r²SCAN run on NiRh2S4 (space group Fd-3m), (110) surface finished: γ_surf = 1.05 J/m²
r2SCAN+rVV10 run on Ag8MnSn3Te4S8 (space group Fmm2) finished: shear modulus = 10 GPa, tensile modulus = 29 GPa